Calculated properties

Q: What does r2SCAN+rVV10 give for a V_O defect in the vicinity of the interface between a-Al₂O₃ and the (001) surface of SnO (z = 2.7 Å into SnO, with z = 0 at interface 1) (remark: one site in one model; one charge is only metastable; includes a wider rearrangement of the stack; an unsure charge correction; the same calculation in HSE06 missed its lab check)?
A: The E_t − E_v (+2/+1), SnO is 0.84 eV and the E_t − E_v (+1/0), SnO is 1.57 eV.